Relaxed structures from a DFT study of N on O's site near the interface of Al2O3 on Al0.25Ga0.75N(0001)

They can include metastable forms and reference structures, such as a clean host or a free molecule. Learned potentials proposed many of the starting structures, and made any amorphous part.

A periodic cell (Al71Ga56H4N76O78, net moment 1 μB), relaxed in r2SCAN:
285
Lattice="11.4785 0 0 -0.4415 11.47 0 -0.3357 -0.4538 23.5157" pbc="T T T"
N 3.491 0.887 0.017
N 5.577 3.174 0.043
N 2.53 4 0.121
N 10.948 4.796 0.104
N 7.844 5.499 0.076
N 0.805 10.094 0.065
N 0.355 1.684 0.195
N 8.721 2.394 0.152
N 4.714 6.29 0.197
N 6.915 8.598 0.201
N 6.534 0.164 0.32
N 1.738 7.081 0.277
N 10.046 7.844 0.32
N 3.947 9.331 0.258
N 9.114 10.919 0.328
Al 5.173 1.458 0.73
Ga 2.18 2.18 0.722
Ga 10.473 3.008 0.743
Ga 7.346 3.712 0.687
Ga 4.323 4.464 0.764
Ga 1.218 5.255 0.8
Ga 9.576 6.001 0.803
Ga 6.535 6.764 0.782
Al 3.488 7.572 0.843
Ga 2.565 10.626 0.764
Ga 10.956 11.34 0.804
Al 8.282 0.715 0.882
Ga 0.362 8.354 0.853
Ga 8.669 9.09 0.895
Al 5.66 9.842 0.868
N 5.169 1.392 2.675
N 2.151 2.168 2.699
N 10.514 2.97 2.7
N 7.397 3.726 2.686
N 4.314 4.49 2.725
N 6.52 6.798 2.737
N 3.397 7.558 2.731
N 2.55 10.668 2.725
N 10.947 11.371 2.749
N 8.238 0.681 2.761
N 1.237 5.303 2.755
N 9.612 6.013 2.76
N 0.393 8.306 2.793
N 8.725 9.089 2.814
N 5.657 9.893 2.753
Al 6.501 0.184 3.343
Al 3.441 0.932 3.337
Ga 5.636 3.193 3.318
Ga 2.546 3.975 3.34
Ga 3.866 9.362 3.349
Ga 0.363 1.698 3.351
Ga 8.735 2.474 3.351
Ga 10.948 4.746 3.377
Ga 7.832 5.502 3.355
Ga 4.75 6.282 3.352
Al 1.682 7.043 3.373
Ga 10.068 7.805 3.381
Ga 6.951 8.579 3.404
Ga 0.806 10.116 3.396
Ga 9.162 10.889 3.391
N 6.521 0.177 5.242
N 3.405 0.895 5.254
N 0.313 1.72 5.311
N 8.785 2.474 5.311
N 5.646 3.213 5.278
N 2.544 3.975 5.294
N 10.928 4.703 5.339
N 7.812 5.543 5.31
N 4.796 6.313 5.31
N 1.666 7.034 5.272
N 10.036 7.837 5.333
N 3.84 9.385 5.3
N 0.826 10.125 5.343
N 9.173 10.836 5.344
N 6.99 8.56 5.356
Ga 8.286 0.678 5.924
Ga 5.176 1.428 5.901
Ga 2.099 2.19 5.942
Al 10.506 2.956 5.945
Ga 7.417 3.731 5.914
Ga 4.321 4.505 5.888
Ga 1.224 5.253 5.947
Ga 9.607 6.023 5.918
Al 6.532 6.804 5.907
Ga 3.43 7.579 5.915
Ga 0.348 8.324 5.935
Al 8.736 9.084 5.929
Ga 5.634 9.866 5.913
Al 2.552 10.63 5.924
Ga 11.39 -0.083 5.958
N 4.274 4.493 7.83
N 6.538 6.805 7.795
N 8.757 9.095 7.826
N 2.571 10.605 7.825
N -0.054 -0.053 7.918
N 8.289 0.704 7.884
N 5.164 1.443 7.852
N 2.062 2.226 7.922
N 10.502 2.902 7.857
N 7.444 3.697 7.869
N 1.255 5.223 7.925
N 9.622 6.01 7.862
N 3.436 7.621 7.868
N 0.352 8.313 7.885
N 5.588 9.873 7.862
Ga 5.633 3.234 8.437
Ga 4.762 6.297 8.412
Ga 6.967 8.615 8.439
Ga 6.506 0.19 8.5
Ga 3.399 0.92 8.509
Al 0.335 1.687 8.54
Al 8.753 2.446 8.462
Al 2.577 3.967 8.476
Ga 10.911 4.717 8.503
Ga 7.844 5.521 8.465
Ga 1.683 7.05 8.505
Ga 10.062 7.791 8.505
Al 3.86 9.376 8.471
Ga 0.812 10.093 8.534
Ga 9.198 10.882 8.499
N 8.783 2.463 10.347
N 4.773 6.277 10.331
N 5.609 3.269 10.374
N 2.659 3.978 10.388
N 7.817 5.534 10.415
N 6.943 8.694 10.375
N 3.86 9.412 10.368
N 9.219 10.881 10.446
N 6.465 0.202 10.463
N 3.372 0.887 10.48
N 0.308 1.68 10.492
N 10.881 4.694 10.477
N 1.698 7.027 10.481
N 10.067 7.757 10.453
N 0.855 10.043 10.501
Ga 7.411 3.712 10.914
Ga 1.24 5.198 10.888
Ga 5.129 1.512 11.027
Al 10.464 2.927 11.044
Al 4.389 4.561 10.982
Ga 6.508 6.861 10.957
Ga 3.5 7.595 10.974
Ga 8.752 9.104 11
Al 5.601 9.904 10.989
Ga 8.284 0.681 11.064
Ga 2.089 2.227 11.062
Ga 0.344 8.255 11.143
Al 2.558 10.596 11.111
Ga -0.056 -0.186 11.183
Ga 9.546 6.006 11.171
H 8.315 0.687 12.598
O 7.347 3.365 12.749
O 4.751 4.763 12.742
O 1.172 4.99 12.72
O 6.605 7.334 12.725
O 5.346 9.896 12.73
O 4.742 2.023 12.847
O 3.877 7.471 12.779
O 9.073 8.956 12.823
O 10.415 2.973 12.87
O 2.599 10.779 12.908
O 1.877 2.422 12.985
O 9.012 6.103 13.005
O 0.24 7.875 13.047
O -0.239 10.725 12.989
Al 5.7 3.388 13.62
Al 8.164 7.64 13.555
Al 8.77 2.846 13.745
Al 0.522 3.561 13.667
Al 5.328 8.28 13.696
Al 3.993 6.023 13.803
Al 0.844 6.372 13.782
Al 4.177 10.724 13.83
Al 10.581 9.189 13.946
Al 3.326 2.167 13.982
Al 1.149 11.156 14.185
O 8.696 1.276 14.621
O -0.355 5.351 14.598
O 2.41 6.167 14.657
O 5.552 0.394 14.813
O 4.146 3.549 14.832
Al 9.341 5.698 14.792
O 6.972 8.553 14.755
O 5.109 6.763 14.918
O 4.25 9.296 14.867
O 3.102 0.692 14.993
O 9.606 7.595 14.986
O 0.446 0.802 15.056
O 6.69 2.909 15.081
O 9.036 3.946 15.052
O 0.756 9.651 15.121
O 9.482 10.188 15.118
Al 10.174 0.442 15.256
Al 7.05 1.083 15.433
O 0.868 3.353 15.401
O 7.532 5.845 15.522
Al 8.008 9.539 15.844
Al 6.515 7.226 16.011
Al 7.505 4.132 16.177
Al 4.516 0.753 16.349
Al -0.109 4.738 16.331
Al 2.358 6.351 16.427
O 7.272 11.008 16.411
Al 0.559 1.928 16.55
Al 4.351 3.867 16.575
Al 4.036 9.026 16.559
O 2.518 8.101 16.734
O 10.317 1.278 16.779
O 9.753 5.687 16.82
Al 0.996 9.117 16.773
O 0.743 6.138 16.887
Al 9.653 7.469 16.906
O 6.154 1.341 17.035
O 7.993 8.165 16.982
O 3.817 2.27 17.115
O 5.932 4.42 17.217
O 5.316 7.94 17.223
O 3.276 5.117 17.291
O 10.812 8.774 17.298
O 3.956 10.661 17.293
O -0.204 3.41 17.552
O 8.493 3.695 17.661
Al 7.163 0.291 17.932
O 1.52 1.326 17.988
Al 9.615 2.378 17.951
O 1.576 9.812 18.36
Al 9.082 5.241 18.555
O 8.49 1.102 18.653
Al 3.261 2.232 18.794
O 9.726 7.108 18.872
Al 5.075 7.581 18.949
Al 5.882 4.534 19.037
Al 10.28 9.208 18.973
Al 1.524 -0.081 19.098
O 5.899 10.709 19.087
O 2.104 3.592 19.202
Al 2.929 5.218 19.243
O 8.684 10.015 19.221
Al 4.083 10.572 19.212
O -0.629 10.922 19.169
Al 0.279 3.358 19.337
O 4.655 5.915 19.309
O 3.747 8.732 19.258
O 1.698 6.565 19.352
O 3.399 0.529 19.466
O 10.563 2.054 19.477
O 4.782 3.179 19.512
O 10.638 4.836 19.51
Al 1.949 8.369 19.522
Al 9.85 0.387 19.565
O 7.521 5.104 19.555
Al -0.166 6.571 19.689
Al 7.105 9.613 19.733
O 6.506 8.014 19.807
O 0.123 8.428 19.941
O 1.579 -0.334 21.017
O 6.707 1.979 21.218
O 0.545 3.514 21.217
O 3.039 5.037 21.171
O 3.979 10.532 21.191
O 9.297 0.519 21.292
O 2.042 8.596 21.343
O 3.402 2.203 21.43
Al 5.215 2.836 21.409
O 5.774 4.64 21.419
O 8.933 3.732 21.464
Al 7.571 4.984 21.491
O 10.889 6.291 21.462
O 7.206 9.703 21.503
Al 3.18 0.379 21.55
N 8.003 6.801 21.611
O 4.802 7.563 21.591
O 10.041 9.214 21.619
Al 0.475 9.531 21.628
Al 10.589 4.466 21.696
Al 8.328 2.017 21.769
Al 2.234 3.554 21.755
Al 4.47 5.806 21.841
Al 6.593 8.013 21.771
Al 3.66 8.926 21.909
Al 9.685 7.463 22.001
Al 8.741 10.387 22.025
H 0.015 1.208 22.689
H 6.229 -0.311 22.81
H 1.356 6.647 22.772

A periodic cell (Al71Ga56H4N76O78, charge +1), relaxed in r2SCAN:
285
Lattice="11.4785 0 0 -0.4415 11.47 0 -0.3357 -0.4538 23.5157" pbc="T T T"
N 3.486 0.834 0.02
N 5.578 3.127 0.015
N 0.794 10.043 0.04
N 8.725 2.341 0.147
N 2.529 3.961 0.132
N 10.95 4.758 0.094
N 7.826 5.408 0.128
N 4.73 6.235 0.142
N 6.95 8.511 0.093
N 0.358 1.643 0.184
N 9.996 7.777 0.215
N 3.966 9.282 0.236
N 6.545 0.112 0.293
N 1.738 7.037 0.256
N 9.12 10.869 0.295
Al 5.171 1.398 0.723
Ga 2.179 2.134 0.729
Ga 10.48 2.964 0.742
Ga 7.341 3.619 0.734
Ga 4.323 4.421 0.758
Ga 1.219 5.217 0.805
Ga 9.586 5.955 0.809
Ga 6.527 6.724 0.773
Al 3.492 7.525 0.812
Ga 0.332 8.298 0.8
Al 5.69 9.776 0.823
Ga 2.565 10.566 0.753
Ga 10.957 11.298 0.791
Al 8.293 0.659 0.87
Ga 8.673 9.04 0.855
N 8.244 0.638 2.745
N 5.172 1.351 2.66
N 2.152 2.13 2.697
N 10.513 2.934 2.694
N 7.393 3.674 2.7
N 4.319 4.452 2.712
N 9.609 5.976 2.749
N 6.52 6.76 2.717
N 3.4 7.515 2.702
N 0.379 8.263 2.747
N 5.674 9.845 2.712
N 2.552 10.623 2.708
N 10.948 11.334 2.732
N 1.235 5.266 2.751
N 8.727 9.046 2.775
Al 6.506 0.139 3.327
Al 3.441 0.89 3.329
Ga 0.364 1.661 3.35
Ga 5.63 3.15 3.329
Ga 2.547 3.94 3.339
Ga 4.749 6.246 3.348
Ga 3.877 9.32 3.327
Ga 8.74 2.427 3.357
Ga 10.948 4.708 3.379
Ga 7.828 5.463 3.352
Al 1.678 7.012 3.353
Ga 10.066 7.77 3.374
Ga 6.959 8.54 3.394
Ga 0.804 10.071 3.376
Ga 9.165 10.846 3.378
N 6.521 0.148 5.227
N 3.406 0.868 5.245
N 0.312 1.695 5.307
N 8.785 2.445 5.311
N 5.643 3.185 5.28
N 2.545 3.95 5.29
N 10.926 4.678 5.336
N 7.811 5.514 5.302
N 4.796 6.286 5.301
N 1.664 7.011 5.254
N 10.035 7.81 5.321
N 6.993 8.532 5.342
N 3.843 9.357 5.279
N 0.826 10.095 5.324
N 9.173 10.807 5.331
Ga 8.286 0.65 5.92
Ga 5.176 1.399 5.9
Ga 2.099 2.165 5.941
Al 10.505 2.93 5.949
Ga 7.417 3.704 5.918
Ga 4.319 4.48 5.893
Ga 1.223 5.231 5.943
Ga 9.605 5.998 5.918
Al 6.532 6.778 5.904
Ga 3.428 7.555 5.906
Ga 0.348 8.3 5.93
Al 8.737 9.058 5.925
Ga 5.634 9.839 5.905
Al 2.552 10.603 5.912
Ga 11.392 -0.11 5.952
N 4.274 4.479 7.834
N 6.538 6.789 7.792
N 8.757 9.081 7.82
N 2.57 10.592 7.815
N -0.053 -0.065 7.912
N 8.289 0.691 7.88
N 5.164 1.431 7.85
N 2.061 2.213 7.923
N 10.498 2.888 7.862
N 7.444 3.683 7.873
N 1.253 5.21 7.922
N 9.619 5.995 7.861
N 3.434 7.608 7.86
N 0.35 8.3 7.88
N 5.588 9.859 7.854
Ga 5.634 3.221 8.444
Ga 4.761 6.286 8.411
Ga 6.965 8.603 8.433
Ga 6.505 0.178 8.497
Ga 3.4 0.907 8.507
Al 0.333 1.677 8.542
Al 8.751 2.432 8.474
Al 2.575 3.957 8.48
Ga 10.909 4.704 8.507
Ga 7.843 5.507 8.472
Ga 1.681 7.037 8.503
Ga 10.06 7.776 8.503
Al 3.858 9.365 8.465
Ga 0.812 10.082 8.53
Ga 9.198 10.871 8.492
N 4.772 6.278 10.332
N 8.777 2.458 10.367
N 5.614 3.271 10.386
N 2.656 3.979 10.397
N 7.816 5.53 10.426
N 6.943 8.694 10.367
N 3.857 9.413 10.364
N 9.22 10.883 10.437
N 6.462 0.204 10.459
N 3.375 0.891 10.484
N 0.304 1.687 10.501
N 10.876 4.692 10.485
N 1.695 7.024 10.482
N 10.063 7.752 10.454
N 0.855 10.045 10.501
Ga 7.412 3.71 10.941
Ga 1.235 5.197 10.896
Ga 5.131 1.516 11.035
Al 4.389 4.563 10.988
Ga 6.507 6.864 10.957
Ga 3.497 7.597 10.967
Ga 8.753 9.109 10.985
Al 5.6 9.907 10.977
Ga 8.281 0.67 11.077
Ga 2.09 2.227 11.063
Al 10.456 2.931 11.063
Ga 0.342 8.257 11.136
Al 2.558 10.601 11.115
Ga -0.057 -0.178 11.173
Ga 9.541 6.005 11.18
H 8.299 0.638 12.61
O 4.747 4.785 12.749
O 1.148 5.001 12.735
O 6.612 7.356 12.724
O 5.352 9.915 12.721
O 7.359 3.405 12.798
O 3.876 7.491 12.775
O 9.084 8.986 12.812
O 4.757 2.061 12.862
O 10.406 3.013 12.905
O 2.606 10.816 12.913
O 1.88 2.431 13
O 8.998 6.107 13.032
O 0.236 7.906 13.046
O -0.236 10.778 12.99
Al 8.172 7.676 13.543
Al 5.707 3.436 13.65
Al 0.537 3.558 13.671
Al 5.327 8.301 13.681
Al 8.779 2.921 13.809
Al 3.987 6.046 13.8
Al 0.834 6.401 13.779
Al 4.19 10.75 13.814
Al 10.588 9.252 13.925
Al 3.341 2.2 13.99
Al 1.583 -0.257 14.192
O 8.667 1.331 14.627
O -0.367 5.428 14.641
O 2.403 6.191 14.656
O 5.543 0.438 14.811
Al 9.331 5.737 14.823
O 6.969 8.584 14.752
O 4.156 3.586 14.856
O 5.114 6.78 14.909
O 4.257 9.325 14.855
O 3.083 0.735 15.007
O 9.579 7.634 14.98
O 0.41 0.83 15.098
O 0.755 9.695 15.108
O 9.466 10.232 15.112
O 6.682 3.001 15.161
O 9.053 3.975 15.179
Al 10.132 0.489 15.286
Al 7.032 1.141 15.442
O 0.845 3.387 15.416
O 7.524 5.874 15.6
Al 7.988 9.593 15.835
Al 6.507 7.272 16.002
Al 4.502 0.78 16.342
Al 7.502 4.204 16.301
Al -0.107 4.778 16.34
Al 2.371 6.373 16.423
O 7.266 11.063 16.412
Al 4.024 9.06 16.539
Al 0.508 1.969 16.565
Al 4.381 3.885 16.603
O 2.511 8.129 16.72
O 10.243 1.364 16.799
Al 9.655 7.564 16.849
Al 1.003 9.166 16.757
O 9.777 5.787 16.866
O 6.135 1.382 17.043
O 0.788 6.116 16.959
O 7.994 8.229 16.991
O 3.803 2.294 17.113
O 5.294 7.958 17.199
O 3.317 5.158 17.299
O 10.827 8.824 17.283
O 3.96 10.69 17.282
O 5.94 4.434 17.386
O -0.259 3.454 17.561
Al 7.154 0.339 17.936
O 8.446 3.903 17.92
O 1.487 1.371 18.014
Al 9.573 2.486 18.008
O 1.588 9.851 18.339
Al 9.234 5.444 18.623
O 8.455 1.184 18.67
Al 3.184 2.214 18.758
O 9.826 7.222 18.925
Al 5.038 7.595 18.907
Al 10.287 9.21 18.981
Al 1.512 -0.07 19.106
O 5.9 10.748 19.087
O 2.085 3.619 19.158
Al 5.718 4.5 19.189
Al 2.89 5.232 19.224
O 3.756 8.769 19.235
O 8.678 10.054 19.16
Al 4.086 10.605 19.199
O -0.636 10.941 19.161
Al 0.287 3.366 19.331
O 4.623 5.935 19.355
O 1.753 6.617 19.371
Al 9.837 0.406 19.526
O 3.369 0.529 19.456
O 10.546 2.087 19.495
O 4.709 3.105 19.548
O 10.731 4.896 19.525
Al 1.983 8.427 19.511
Al -0.062 6.621 19.715
O 6.478 8.034 19.722
Al 7.108 9.623 19.674
O 7.857 5.683 19.935
O 0.184 8.482 19.946
O 1.567 -0.355 21.019
O 6.727 1.984 21.204
O 0.563 3.484 21.213
O 3.046 4.985 21.156
O 3.99 10.537 21.182
O 9.293 0.475 21.265
O 5.834 4.6 21.252
N 8 6.579 21.271
O 2.079 8.597 21.339
Al 5.189 2.74 21.431
O 7.242 9.616 21.448
O 3.381 2.157 21.463
O 8.959 3.675 21.47
O -0.526 6.286 21.469
O 4.812 7.532 21.54
Al 3.158 0.341 21.566
Al 6.609 7.924 21.632
O 10.015 9.148 21.555
Al 0.486 9.494 21.613
Al 10.623 4.448 21.691
Al 8.348 1.955 21.767
Al 2.237 3.519 21.777
Al 7.596 4.835 21.762
Al 4.473 5.783 21.786
Al 9.654 7.388 21.883
Al 3.692 8.916 21.893
Al 8.749 10.338 21.992
H 0.025 1.17 22.678
H 6.234 -0.348 22.783
H 1.355 6.588 22.751

A periodic cell (Al71Ga56H4N76O78, charge +1), relaxed in r2SCAN:
285
Lattice="11.4785 0 0 -0.4415 11.47 0 -0.3357 -0.4538 23.5157" pbc="T T T"
N 3.48 0.915 0.013
N 5.558 3.208 0.038
N 8.719 2.422 0.129
N 2.527 4.025 0.115
N 10.929 4.826 0.1
N 0.805 10.133 0.057
N 0.344 1.717 0.191
N 4.722 6.316 0.203
N 6.887 8.703 0.245
N 6.523 0.22 0.317
N 1.737 7.11 0.278
N 3.937 9.36 0.261
N 9.115 10.951 0.326
N 10.095 7.927 0.393
Al 5.145 1.479 0.736
Ga 2.171 2.207 0.725
Ga 7.294 3.577 0.694
Ga 10.479 3.043 0.751
Ga 4.307 4.505 0.776
Ga 1.218 5.282 0.793
Ga 9.661 6.103 0.849
Ga 6.491 6.906 0.822
Al 3.484 7.603 0.848
Ga 2.558 10.657 0.763
Ga 10.957 11.371 0.806
Al 8.281 0.725 0.882
Ga 0.396 8.415 0.879
Ga 8.665 9.139 0.931
Al 5.632 9.91 0.887
N 7.401 3.786 2.63
N 5.166 1.432 2.673
N 2.147 2.198 2.697
N 10.512 3.002 2.697
N 4.307 4.525 2.727
N 1.233 5.334 2.748
N 6.517 6.835 2.748
N 3.397 7.588 2.733
N 2.547 10.702 2.723
N 10.944 11.402 2.748
N 8.232 0.721 2.756
N 9.613 6.047 2.773
N 0.405 8.342 2.814
N 8.719 9.128 2.838
N 5.645 9.939 2.767
Al 3.436 0.962 3.344
Ga 5.623 3.232 3.319
Ga 2.538 4.004 3.346
Al 6.495 0.222 3.356
Ga 0.363 1.725 3.357
Ga 8.742 2.507 3.352
Ga 10.954 4.773 3.39
Ga 7.833 5.553 3.364
Ga 4.741 6.315 3.367
Al 1.684 7.071 3.384
Ga 10.075 7.852 3.397
Ga 6.942 8.629 3.423
Ga 3.857 9.395 3.361
Ga 0.808 10.152 3.412
Ga 9.163 10.929 3.407
N 6.521 0.207 5.248
N 3.405 0.921 5.256
N 0.31 1.746 5.31
N 8.78 2.507 5.3
N 5.652 3.242 5.266
N 2.543 3.999 5.294
N 10.928 4.729 5.34
N 7.811 5.568 5.305
N 4.795 6.338 5.314
N 1.667 7.055 5.278
N 10.035 7.864 5.34
N 3.836 9.41 5.307
N 6.986 8.588 5.365
N 0.825 10.154 5.352
N 9.17 10.867 5.351
Ga 8.284 0.707 5.933
Ga 5.176 1.455 5.907
Ga 2.097 2.214 5.949
Al 10.505 2.981 5.95
Ga 7.416 3.759 5.923
Ga 4.319 4.529 5.893
Ga 9.609 6.05 5.926
Al 6.529 6.831 5.916
Ga 3.428 7.604 5.926
Ga 0.351 8.349 5.945
Al 8.734 9.111 5.94
Ga 5.629 9.894 5.925
Al 2.551 10.656 5.935
Ga 11.389 -0.057 5.971
Ga 1.225 5.277 5.958
N 4.275 4.509 7.829
N 6.538 6.822 7.799
N 8.756 9.115 7.832
N 2.571 10.621 7.831
N -0.056 -0.036 7.924
N 8.29 0.724 7.887
N 5.165 1.462 7.853
N 2.061 2.242 7.922
N 10.501 2.92 7.856
N 7.443 3.716 7.868
N 1.256 5.239 7.928
N 9.621 6.027 7.864
N 3.437 7.637 7.873
N 0.352 8.33 7.89
N 5.588 9.891 7.868
Ga 5.633 3.251 8.443
Ga 4.762 6.313 8.418
Ga 6.966 8.633 8.448
Ga 6.507 0.207 8.507
Ga 3.399 0.936 8.513
Al 0.334 1.703 8.545
Al 8.754 2.465 8.467
Al 2.578 3.982 8.48
Ga 10.911 4.734 8.508
Ga 7.844 5.539 8.472
Ga 1.683 7.067 8.513
Ga 10.062 7.809 8.511
Al 3.86 9.392 8.478
Ga 0.811 10.11 8.542
Ga 9.198 10.9 8.509
N 8.784 2.477 10.347
N 4.772 6.284 10.335
N 5.611 3.276 10.377
N 2.661 3.985 10.389
N 7.817 5.543 10.417
N 6.943 8.702 10.381
N 3.862 9.419 10.373
N 6.47 0.209 10.468
N 3.373 0.894 10.48
N 0.309 1.688 10.491
N 10.883 4.703 10.477
N 1.699 7.035 10.485
N 10.067 7.768 10.456
N 0.853 10.052 10.505
N 9.217 10.892 10.456
Ga 7.412 3.723 10.92
Ga 1.243 5.204 10.889
Ga 5.131 1.515 11.024
Al 10.466 2.935 11.044
Al 4.39 4.567 10.986
Ga 6.507 6.868 10.96
Ga 3.501 7.603 10.98
Ga 8.751 9.113 11.006
Al 5.601 9.911 10.998
Ga 8.286 0.697 11.066
Ga 2.09 2.233 11.062
Ga 0.345 8.262 11.146
Al 2.558 10.602 11.111
Ga -0.055 -0.178 11.191
Ga 9.547 6.014 11.168
H 8.327 0.726 12.602
O 7.346 3.356 12.75
O 4.758 4.758 12.745
O 1.18 4.979 12.718
O 6.6 7.329 12.73
O 5.344 9.896 12.738
O 4.747 2 12.845
O 3.879 7.47 12.784
O 9.07 8.953 12.829
O 10.421 2.962 12.869
O 2.596 10.768 12.906
O 1.876 2.406 12.986
O 9.011 6.099 12.999
O 0.24 7.865 13.047
O -0.242 10.715 12.996
Al 5.698 3.368 13.613
Al 8.161 7.633 13.553
Al 8.773 2.816 13.733
Al 0.527 3.551 13.665
Al 5.328 8.281 13.7
Al 3.999 6.02 13.801
Al 0.849 6.362 13.778
Al 4.169 10.719 13.839
Al 10.581 9.174 13.945
Al 3.326 2.135 13.972
Al 1.153 11.133 14.187
O 8.705 1.26 14.639
O -0.35 5.332 14.591
O 2.415 6.156 14.655
O 5.56 0.374 14.826
O 4.132 3.524 14.812
Al 9.347 5.68 14.772
O 6.973 8.54 14.762
O 5.104 6.759 14.932
O 4.252 9.288 14.877
O 3.116 0.657 14.988
O 9.03 3.932 15.032
O 9.613 7.579 14.982
O 0.457 0.782 15.069
O 6.683 2.876 15.077
O 0.768 9.629 15.127
O 9.491 10.168 15.129
Al 10.184 0.421 15.262
Al 7.056 1.062 15.448
O 0.868 3.335 15.405
O 7.538 5.832 15.524
Al 8.012 9.524 15.845
Al 6.519 7.212 16.013
Al 7.504 4.109 16.143
Al -0.095 4.72 16.322
Al 4.526 0.724 16.353
Al 2.365 6.335 16.421
O 7.275 10.984 16.42
Al 4.319 3.838 16.542
Al 0.559 1.91 16.553
Al 4.053 9.003 16.567
O 10.326 1.244 16.796
O 9.765 5.673 16.805
O 2.536 8.077 16.754
Al 1.011 9.091 16.775
O 0.75 6.122 16.882
Al 9.661 7.458 16.882
O 8.004 8.152 16.986
O 6.154 1.307 17.06
O 3.804 2.241 17.097
O 5.907 4.398 17.156
O 3.261 5.084 17.293
O 5.339 7.928 17.253
O 10.828 8.744 17.304
O 3.965 10.635 17.312
O -0.21 3.394 17.555
O 8.491 3.67 17.635
Al 7.159 0.239 17.947
Al 9.604 2.35 17.946
O 1.524 1.313 18.006
O 1.583 9.785 18.373
Al 9.101 5.223 18.489
O 8.477 1.079 18.661
Al 3.211 2.196 18.758
Al 5.829 4.513 18.936
O 9.71 7.087 18.871
Al 5.096 7.555 18.977
Al 10.28 9.182 18.966
Al 1.521 -0.111 19.107
O 5.917 10.627 19.105
O 2.087 3.572 19.219
Al 2.908 5.201 19.238
O 8.684 9.983 19.22
Al 4.088 10.546 19.222
O -0.633 10.898 19.172
Al 0.26 3.343 19.34
O 4.644 5.89 19.298
O 3.761 8.701 19.295
O 1.672 6.541 19.37
O 3.399 0.511 19.474
O 10.547 2.034 19.485
O 4.765 3.163 19.477
O 10.613 4.819 19.514
O 7.483 5.097 19.45
Al 1.949 8.343 19.532
Al 9.841 0.357 19.557
Al -0.198 6.565 19.705
Al 7.125 9.515 19.737
O 6.559 7.893 19.866
O 0.114 8.416 19.957
O 1.571 -0.358 21.019
O 6.687 1.977 21.208
O 0.522 3.514 21.227
Al 7.536 4.877 21.235
O 3.043 5.026 21.171
O 3.978 10.528 21.202
O 9.273 0.482 21.286
Al 5.181 2.825 21.334
O 3.394 2.2 21.428
O 8.901 3.699 21.43
O 5.767 4.601 21.418
O 2.038 8.573 21.355
Al 3.169 0.371 21.541
O 10.798 6.277 21.467
O 7.246 9.594 21.51
O 4.798 7.546 21.611
O 9.993 9.129 21.637
Al 0.46 9.497 21.625
Al 8.316 1.98 21.735
Al 2.221 3.553 21.745
Al 10.556 4.457 21.687
Al 4.474 5.789 21.845
Al 6.585 7.937 21.849
Al 3.657 8.922 21.91
Al 8.742 10.35 22.028
N 7.869 6.488 22.053
Al 9.604 7.397 22.1
H 0.009 1.238 22.685
H 6.204 -0.272 22.806
H 1.364 6.69 22.773
N 7.631 5.564 23.391
